Computed values

Calculations on SrPbTi2O6 [I-42m] with GGA-PBEsol yield a volume of 11.9 Å³/atom.